First-principles data

Crystal  Symmetry  Case  Functional  Remark  Result
CCsLiN2  P2/c  Mg substituting for Li, at the chemical potential limit most favorable to the defect  r2SCAN with HSE06 band edges  -  defect formation energy at the valence band maximum (q = +1) -1.96 eV
β1-Cu3Al  Fm-3m  (111) surface, ending in half a plane of Cu over Cu and Al  DFT (r2SCAN)  -  vertical relaxation of surface copper (negative towards the centre of the slab) -0.30 Å
FNaO4PY  C2/m  (110) surface, F-terminated, with O beneath, from the bulk band edges  hybrid DFT (HSE06)  -  E_vac − E_VBM 7.94 eV
HfO4Zr  Cmmm  In substituting for Zr  hybrid DFT (HSE06)  further charges may be stable  full width at half maximum of the emission band at 300 K for electron capture at charge 0 0.74 eV